1. V$_{2}$NpPoO$_{8}$ (Imm2): DFT (r2SCAN) total magnetic moment per atom 0.42 Bohr magnetons per atom
2. V$_{2}$KBr$_{6}$ (C2/m): r2SCAN+U+rVV10 total magnetic moment per atom 0.56 Bohr magnetons per atom
3. PdMgNaCl$_{6}$ (C2/c): DFT (r2SCAN) total magnetic moment per atom 0.11 Bohr magnetons per atom
4. In$_{2}$CoSe$_{4}$ (I-4): r2SCAN+rVV10 total magnetic moment per atom 0.00 Bohr magnetons per atom
5. IrOsEuSi$_{2}$ (I-4m2): DFT (r2SCAN) total magnetic moment per atom 1.36 Bohr magnetons per atom
6. IrBaF$_{6}$ (R-3m): DFT (r2SCAN) total magnetic moment per atom 0.12 Bohr magnetons per atom
7. FeSrKF$_{6}$ (P312): r2SCAN+U total magnetic moment per atom 0.00 Bohr magnetons per atom
8. CrRh4AgGa2 (P4/mmm): DFT (r2SCAN) total magnetic moment per atom 0.00 Bohr magnetons per atom
9. ULaCa$_{2}$S$_{6}$ (R3): r2SCAN+rVV10 total magnetic moment per atom 0.00 Bohr magnetons per atom
10. Y5Ir2Te2 (Cmce): r2SCAN+rVV10 total magnetic moment per atom 0.11 Bohr magnetons per atom
11. ZnMg$_{30}$CuO$_{32}$ (P4/mmm): DFT (r2SCAN) total magnetic moment per atom 0.02 Bohr magnetons per atom
12. Co$_{5}$Hf$_{2}$B$_{4}$ (Fmmm): DFT (r2SCAN) total magnetic moment per atom 0.00 Bohr magnetons per atom
13. CeK$_{3}$Br$_{6}$ (P2$_{1}$/c): r2SCAN+U total magnetic moment per atom 0.10 Bohr magnetons per atom
14. AgNiBa$_{6}$ (P-31c): DFT (r2SCAN) total magnetic moment per atom 0.01 Bohr magnetons per atom
15. Fe$_{12}$Y$_{2}$As$_{7}$ (P-6): DFT (r2SCAN) total magnetic moment per atom 0.00 Bohr magnetons per atom
16. GaTiZr (P6$_{3}$/mmc): DFT (r2SCAN) total magnetic moment per atom 0.00 Bohr magnetons per atom
17. UNa$_{3}$I$_{2}$Br$_{6}$ (C2/m): r2SCAN+U total magnetic moment per atom 0.08 Bohr magnetons per atom
18. Pu$_{2}$NpCa$_{3}$N$_{6}$ (C2/m): DFT (r2SCAN) total magnetic moment per atom 0.92 Bohr magnetons per atom
19. Sc$_{8}$GeTe$_{3}$ (Pm): DFT (r2SCAN) total magnetic moment per atom 0.00 Bohr magnetons per atom
20. Nb9Mn4Ge (I4/mcm): DFT (r2SCAN) total magnetic moment per atom 0.00 Bohr magnetons per atom
21. U$_{2}$MnRb$_{2}$Se$_{6}$ (C2/m): r2SCAN+rVV10 total magnetic moment per atom 0.82 Bohr magnetons per atom
22. Ti3Cr2Ge3 (P63/mcm): DFT (r2SCAN) total magnetic moment per atom 0.00 Bohr magnetons per atom
23. Co$_{3}$Ta$_{3}$N (Fd-3m): DFT (r2SCAN) total magnetic moment per atom 0.67 Bohr magnetons per atom
24. Cr$_{2}$Rb$_{3}$Cl$_{7}$ (I4/mmm): r2SCAN+U+rVV10 total magnetic moment per atom 0.67 Bohr magnetons per atom
25. NaC$_{6}$O$_{2}$Br$_{4}$ (P2$_{1}$/c): r2SCAN+rVV10 total magnetic moment per atom 0.00 Bohr magnetons per atom
26. Ga$_{2}$CuBa$_{8}$ (C2/m): DFT (r2SCAN) total magnetic moment per atom 0.00 Bohr magnetons per atom
27. V$_{4}$MnCuO$_{12}$ (C2): r2SCAN+U total magnetic moment per atom 0.22 Bohr magnetons per atom
28. FeMoVNb (F-43m): DFT (r2SCAN) total magnetic moment per atom 0.19 Bohr magnetons per atom
29. Pt$_{4}$Rh$_{3}$Ni (I4/mmm): DFT (r2SCAN) total magnetic moment per atom 0.56 Bohr magnetons per atom
30. Pd$_{3}$Fe (Pmmn): DFT (r2SCAN) total magnetic moment per atom 1.06 Bohr magnetons per atom; vs expt.: Pd3Fe (Cu3Au type (L1_2), Pm-3m): saturation moment per atom 0.975 μB
31. MgMn2Ge4O12 (C2): r2SCAN+U total magnetic moment per atom 0.42 Bohr magnetons per atom
32. PdKCl$_{2}$F (P4/mmm): DFT (r2SCAN) total magnetic moment per atom 0.00 Bohr magnetons per atom